Ti3Co2GeC3 [P4/mmm]; r2SCAN; maximum local magnetic moment: 0.93 μ_B; magnetization: 0.00 T; absolute value of the spin polarization at EF: 0.00 %; lowest energy among non-FM spin configurations, referenced to FM: -20.4 meV per magnetic atom
hexagonal AlMn3Nb3Si2 [P-62m]; r2SCAN (remark: the magnetic order is undecided); net spin moment: 0.96 μB/atom
orthorhombic Fe4V5B2 [Cmmm]; r2SCAN; K0: 155 GPa
orthorhombic GaSi [Pmma]; r2SCAN; ΔEf: 0.08 eV atom⁻¹
trigonal MnCr2 [P-3m1], (10-10) surface; r2SCAN+rVV10; work function Φ: 3.91 eV
orthorhombic CoCa2O4 [Fddd]; HSE06; calculated energy gap: 2.86 eV
monoclinic RuGdO4 [Pc]; r2SCAN; maximum local magnetic moment: 6.83 μ_B; magnetization: 0.00 T; lowest energy among non-FM spin configurations, referenced to FM: -57 meV per magnetic atom
orthorhombic B6S; r2SCAN+rVV10; crystallographic density Dx: 2.56 g/cm^3; decomposition energy (negative if stable): -113 meV per atom; cohesive energy of the solid: 6.16 eV atom⁻¹
cubic CoMo8W7 [Pm-3m]; r2SCAN; maximum local magnetic moment: 2.05 μ_B; magnetization: 0.00 T; absolute value of the spin polarization at EF: 0.00 %; lowest energy among non-FM spin configurations, referenced to FM: -37 meV per magnetic atom
rhombohedral MnCdO3 [R-3c], (01-12) surface; r2SCAN+U (remark: may be polar); surface energy per unit area: 1.28 J m-2
tetragonal Al4Pd2RuFe [P4/mmm]; r2SCAN; K0: 172 GPa
orthorhombic Cr2AlLa2N5 [Cmmm]; r2SCAN; ΔEf: -0.96 eV atom⁻¹